DFT results

compound & space group & theory & remark & result & experiment \\
\hline
zincblende MgS & - & OFR2 & - & computed E$_g$^dir 3.71 eV & - \\
Ca$_{12}$Al$_{14}$O$_{33}$ & I$\bar{4}$ & BLYP & without LO-TO splitting & highest Γ-point phonon frequency 881 cm^-1 & - \\
PrFe4P12 & Im-3 & r2SCAN+D3 & 4f moments left out & spin magnetic moment of Fe 0.00 μ_B & - \\
D022 TaPd$_3$ & I4/mmm & rVV10 & - & a-axis length 3.957 Å; cell parameter along the c axis 8.130 Å & a = 3.89 Å (TiAl3 type (DO22)) \\